compound; symmetry; system; theory; substitution energy E_sub [eV]
Ca1 P4 Ru6; P-6m2; substitutional O impurity at the P site (9-fold site), 1 in 12; DFT-r2SCAN; 4.21